Q: What does CAM-B3LYP give for Mg2C3 in C2/m, monoclinic?
A: The volume per atom is 11 Å3/atom.